## clinosafflorite (CoAs2), (010) facet, t_film = 11.6 Å
PET-OMat-S (machine-learned potential) results
surface energy σ: 1.08 J/m^2

## Cu2GeTe3 (space group Imm2), (100) surface, 6.4 Å film
r2SCAN meta-GGA results
remark: doubtful: it includes the strain energy of another functional's geometry
surface energy σ: 0.37 J/m^2

## TiMo2Si6 (space group C222), (001) facet, t_film = 12.9 Å
DFT (PBEsol) results
surface energy σ: 2.32 J/m^2

## NaHS (space group P21/m), (001) surface, 11.6 Å film
DFT (PBEsol) results
surface energy σ: 0.20 J/m^2

## ZnGeN2 (space group R3m), (11-20) facet, t_film = 6.4 Å
DFT (PBE) results
surface energy σ: 1.07 J/m^2

## WAs (space group P63mc), (10-10) facet, t_film = 7.9 Å
revPBE results
remark: doubtful: it includes the strain energy of another functional's geometry
surface energy σ: -0.12 J/m^2

## CoAgSb2 (space group P-3m1), (10-10) facet, t_film = 13.9 Å
SevenNet-0 (machine-learned potential) results
surface energy σ: 0.55 J/m^2

## Ca2Au2Pb (space group P4/mbm), (100) facet, t_film = 3.9 Å
DFT (PBE) results
remark: doubtful: it includes the strain energy of another functional's geometry
surface energy σ: 0.72 J/m^2

## RhCoPt2 (space group C2/m), (010) facet, t_film = 5.4 Å
DFT (PBEsol) results
surface energy σ: 2.45 J/m^2

## NaAgO2 (space group C2/m), (100) facet, t_film = 5.6 Å
PBEsol+D3(BJ) results
remark: doubtful: it includes the strain energy of another functional's geometry
surface energy σ: 0.66 J/m^2

## Zn (space group Fm-3m), (001) facet, t_film = 3.8 Å
PET-OMat-S (machine-learned potential) results
surface energy σ: 0.76 J/m^2
measured: Zn (phase not stated): mean surface energy = 0.83 J/m² (at the melting point)

## ilmenite-type ZnTiO3, (0001) facet, t_film = 4.6 Å
DFT (PBEsol) results
surface energy σ: 0.69 J/m^2

## Au4Cu (space group C2/m), (001) facet, t_film = 17.5 Å
EAM (force field) results
surface energy σ: 1.36 J/m^2
measured: Cu0.2Au0.8 (alloy): mean surface energy = 1.14 J/m² (1123 K)

## CdS (space group P63mc), (10-10) surface, 10.9 Å film
Stillinger-Weber (force field) results
surface energy σ: 0.80 J/m^2

## AlGaPAs (space group Pmc21), (010) facet, t_film = 13.6 Å
DFT (PBEsol) results
surface energy σ: 0.62 J/m^2

## WMoSi4 (space group C2/m), (100) surface, 7.9 Å film
DFT (PBE) results
surface energy σ: 2.35 J/m^2